Simulation summary

orthorhombic SnZrPb₂O₆ (Pmm2) / DFT-PBEsol (remark: doubtful) / orientationally averaged effective hole mass (harmonic average) 1.020 m_0
hexagonal C₃Sn₃N₈ (P6̄), pressure: 10 GPa / DFT-PBE (remark: doubtful: the gap is so narrow that the bands may be inverted) / effective mass of electrons 0.17 m_0
monoclinic In₄Cu (C2/m), pressure: 6 GPa / PET-MAD-S 1.6 (machine-learned potential) / atomic volume 21 Å³/atom
trigonal Ca₃P₂ (calcium phosphide) (P3̄m1) / DFT (LDA) / effective mass of electrons 0.60 m_0
MoWS₄, free-standing 2D crystal / DFT-PBE (remark: doubtful: it includes the strain energy of another functional's geometry) / E_f -0.7 eV atom⁻¹
monoclinic BiIn₂SbTe₄ (C2/m) / PET-OMat-S (machine-learned potential) / atomic volume 34 Å³/atom
hexagonal MoSnS₄ (P6̄m2), uniaxial [0001] strain of +1.5% / DFT (LDA) / strain energy 0.405 meV per atom / uniaxial tensile stress (negative in compression) 0.692 GPa
rhombohedral WCo₃Li₄O₈ (R3̄m) / PBE+U / E_f -1.9 eV atom⁻¹
rhombohedral Pd₄NaSb₂ (R3̄m) / SevenNet-0 (machine-learned potential) / minimum optical phonon frequency ω_min at the Γ point (imaginary modes negative) 44.98 cm^-1
orthorhombic V₂Cd₄O₇ (Cmce) / PBE+U / highest spin moment of any atom 1.870 Bohr magnetons
cubic Pb₁₂EuNa₁₀ (I4̄3m) / PBE+U / total magnetic moment per atom 0.3 μB/atom
face-centered cubic gold / r²SCAN+rVV10 / bulk modulus B0 166 GPa [lab value: bulk modulus = 167 GPa (fcc, 298 K)]